Computed values

Within derived from G0W0 from HSE06, Na2CoH5 (P4/mmm) (start: HSE06) is found to have a lowering of the HSE06 energy gap E_g by one-shot GW of -1.05 eV.